First-principles data

With HSE06 (partly with r²SCAN force constants) + T-matrix and Boltzmann transport, we obtain for W on Ge's site in zinc-blende GeSi [F-43m] (ordered model, neutral, 2 unpaired electrons, 1e20 defects/cm³) (remark: the same calculation in r2SCAN missed its lab check; leaves out scattering by the defect's spin or reorientation; from a small supercell, whose images affect the defect strongly; the real, disordered material conducts heat much less well) a mean phonon-defect scattering rate from the force-constant change alone (0.5 THz) of 0.019 ns⁻¹, a mean phonon-defect scattering rate from the force-constant change alone (1 THz) of 0.32 ns⁻¹, a mean phonon-defect scattering rate from the force-constant change alone (1.5 THz) of 1.9 ns⁻¹, a mean phonon-defect scattering rate from the force-constant change alone (2 THz) of 8.4 ns⁻¹, a mean phonon-defect scattering rate from the force-constant change alone (3 THz) of 79 ns⁻¹ and a mean phonon-defect scattering rate from the force-constant change alone (4 THz) of 48 ns⁻¹. Calculations on an O atom (of a hydroxyl; neighbours Zn at 1.91 Å (which has 4 O), Ga at 2.13 Å (5 O), In at 2.31 Å (6 O); H at 0.979 Å; 0.98 Å from the defect) at interstitial H (charge +1; as a hydroxyl; nearest metals Zn at 2.2 Å, In at 2.5 Å, In at 2.6 Å, Ga at 2.6 Å and In at 2.7 Å) in InGaZnO₄ with an amorphous structure with LAK ΔSCF on r²SCAN geometries (remark: a learned potential made the glass; without the cell's charged background, about 0.2 eV higher per unit of positive charge) yield a core-level O 1s binding-energy shift (relative to its element's mean in the defect-free film) of 2.10 eV.